Simulation summary

Ag5CdGe2 (Pmm2) was studied in PET-OMAD-S (machine-learned potential), where its formation energy equals 0.06 eV/atom. Within DFT-PBE, MnWF6 (R-3) is found to have a lattice constant a of 5.650 Å, a lattice constant c of 14.33 Å, a density of 4.437 g/cm³, a mean distance to the nearest neighbour of 2.004 Å, a shortest distance from F to its first shell of neighbours of 1.987 Å and a longest distance from F to its first shell of neighbours of 2.120 Å.